Simulation summary

- Ba3Pb7Ge2 (C2/m): DFT-r2SCAN formation energy -0.43 eV/atom
- AlIn2GaAs2P2 (Cmm2): PBEsol+D3(BJ) formation energy -0.24 eV/atom
- LaCo3Ni2 (Cmmm): DFT-r2SCAN (remark: doubtful: it includes the strain energy of another functional's geometry) formation energy -0.06 eV/atom
- HgZn3S2Se2 (Cm): DFT-PBE formation energy -0.59 eV/atom
- Hf2SiGeO8 (Cm): MACE-MPA-0+D3(BJ) (machine-learned potential) formation energy -2.82 eV/atom
- P-gold(I) bromide, nanosheet, 1-layer-thick film: DFT (LDA) (remark: doubtful: it includes the strain energy of another functional's geometry) formation energy -0.17 eV/atom
- rhombohedral Ca3SiO5 (R3m): DFT (LDA) (remark: doubtful: it includes the strain energy of another functional's geometry) formation energy -3.40 eV/atom [experiment: formation enthalpy -2929 kJ/mol (hatrurite, 298 K)]
- Sb3GaSe4Te2 (Cm), nanosheet, 1-layer-thick film: rev-vdW-DF2 formation energy -0.17 eV/atom